According to rVV10, Ca6SO2Cl6 (P-31m, no. 162) has a ΔE_f of -2.6 eV per atom.